Al$_{2}$SeS, 2D sheet, biaxial strain ε$_{∥}$ = +1% by PET-OMat-S (machine-learned potential) → energy relative to the unstrained structure 1.742 meV/atom, average in-plane stress σ$_{2D}$ (+ tensile, − compressive) 0.927 N/m
orthorhombic PdSeS in No. 29, uniaxial [010] strain of +1.5% by rev-vdW-DF2 → energy relative to the unstrained structure 0.124 meV/atom, σ (uniaxial, tension positive) 0.266 GPa